Calculated properties

Within r²SCAN+rVV10, tetrakis(dimethylamido)molybdenum adsorbed on a full inhibitor layer of bis(dimethylamino)dimethylsilane (bound by SiMe2(NMe2)2 → SiC6H17N2* + ½ H2; 2.0 per nm²), less one molecule per cell, on clean Mo(110) (slab cell with a surface area of 1.54 nm²) (remark: the inhibitors move aside, over an unknown barrier) is found to have a d(N_ads–Mo_surf), shortest of 2.22 Å, a smallest adsorbate–substrate Mo–Mo separation of 2.55 Å, a h(Mo) of the precursor above the uppermost heavy atom of the unperturbed layer of -2.3 Å and a net molecular charge in the adsorbed state (Bader partitioning) of -0.86 e.